{"formula": "ceria (CeO2)", "sg": "No. 225", "case": "(111) face", "xc": "r2SCAN", "adsorption energy of NH3 on a metal or metalloid ion [eV]": -0.58}
{"formula": "La4Mg3W3O18", "sg": "P-1", "xc": "HSE06", "volume [Å³ per atom]": 13.0}
{"formula": "Ba2Ag2O5(130)", "sg": "No. 55", "xc": "r2SCAN", "surface energy [J/m²]": 0.80}
{"formula": "MgSnF6", "sg": "R-3", "xc": "HSE06", "computed band gap [eV]": 7.80}
{"formula": "Cr31Rh5Al4", "sg": "No. 123", "xc": "r2SCAN", "net moment [μB per atom]": 0.08}
{"formula": "Ta3Fe4AlSb2(10-13)", "sg": "No. 156", "case": "nonmagnetic calculation", "xc": "r2SCAN", "remark": "may be polar", "surface energy [J/m²]": 2.51}
{"formula": "Sc2Fe3Co(0001)", "sg": "No. 166", "xc": "r2SCAN", "work function [eV]": 3.09}
{"formula": "YCuOTe", "sg": "No. 129", "xc": "HSE06", "computed band gap [eV]": 2.14}
{"formula": "CuPtO2", "sg": "No. 53", "xc": "HSE06", "computed band gap [eV]": 2.48}
{"formula": "Ti2SiC", "sg": "P63/mmc", "case": "(20-21) surface", "xc": "r2SCAN+rVV10", "surface energy [J/m²]": 2.38}
{"formula": "AlV3Mo6S18", "sg": "P63/mmc", "xc": "r2SCAN", "volume [Å³ per atom]": 17.7}
{"formula": "NaErGeO4", "sg": "No. 62", "xc": "HSE06", "remark": "4f levels left out", "computed least direct gap [eV]": 5.65, "computed band gap with spin-orbit coupling [eV]": 5.52}
{"formula": "CsCu3O2", "sg": "No. 164", "xc": "r2SCAN+rVV10", "energy of formation [eV per atom]": -0.81}
{"formula": "ZnBe3Se3S", "sg": "Pmn21", "xc": "r2SCAN", "shear modulus [GPa]": 50, "Young's modulus [GPa]": 123}
{"formula": "Zr15WN16(100)", "sg": "No. 229", "xc": "RPBE", "adsorption energy of H by RPBE [eV]": -0.78}
{"formula": "Pa3GeSe2", "sg": "No. 71", "xc": "r2SCAN+D4", "net moment [μB per atom]": 0.00}
{"formula": "Ca2BeN2", "sg": "No. 139", "xc": "r2SCAN", "volume [Å³ per atom]": 14.4}
{"formula": "La4ZnO4TeSe2", "sg": "No. 119", "xc": "r2SCAN", "bulk modulus [GPa]": 72}
{"formula": "HgOS", "sg": "P1", "xc": "r2SCAN+rVV10", "volume [Å³ per atom]": 19.2}
{"formula": "Li3Bi3Te2O12(110)", "sg": "No. 230", "xc": "PBEsol", "surface energy [J/m²]": 0.74}
{"formula": "AlIrF6", "sg": "No. 14", "xc": "r2SCAN", "volume [Å³ per atom]": 11.2}
{"formula": "Ta2FeNiGe2", "sg": "No. 31", "xc": "r2SCAN", "density [g/cm³]": 12.15, "energy above competing phases [meV/atom]": 21, "cohesive energy [eV/atom]": 5.85, "states at Fermi level [per eV per atom]": 0.35}
{"formula": "Li2FeAlO4(111)", "sg": "No. 20", "xc": "r2SCAN", "remark": "may be polar", "surface energy [J/m²]": 1.41}
{"formula": "Au2AlO2", "sg": "No. 166", "xc": "r2SCAN", "volume [Å³ per atom]": 12.1}
{"formula": "Mg5Bi2Te2", "sg": "P-4m2", "case": "start: r²SCAN", "xc": "G0W0@r2SCAN", "least direct gap by G0W0 from r2SCAN [eV]": 2.06, "excess of the least direct gap over the band gap by G0W0 from r2SCAN [eV]": 0.03}
{"formula": "LiZnAlS3", "sg": "No. 4", "xc": "HSE06", "computed band gap [eV]": 4.44}
{"formula": "Zr2TaRe3", "sg": "No. 166", "xc": "r2SCAN", "computed band gap [eV]": 0.00}
{"formula": "In3AlAs4", "sg": "No. 215", "xc": "r2SCAN+rVV10", "bulk modulus [GPa]": 64}
{"formula": "HfTaV2ReOs", "sg": "No. 8", "xc": "r2SCAN", "density [g/cm³]": 14.61, "energy above competing phases [meV/atom]": 92, "cohesive energy [eV/atom]": 6.97, "states at Fermi level [per eV per atom]": 0.68}
{"formula": "NaLiS", "sg": "No. 129", "xc": "HSE06", "computed band gap [eV]": 4.21}
{"formula": "Tl2CuVSe4", "sg": "Fddd", "xc": "r2SCAN+rVV10", "computed band gap [eV]": 1.01}
{"formula": "Sr23HgZr4O32", "sg": "No. 38", "xc": "PBE0", "static permittivity": 13.7}